DFT results

According to r²SCAN, MgZr$_9$In$_2$ in P4/mmm, #123 has a shear modulus of 50.6 GPa, a Young's modulus of 129 GPa, a Poisson ratio of 0.27, a density of 6.66 g/cm³, a hydrostatic bulk modulus of 93.3 GPa and a universal anisotropy index of 0.60.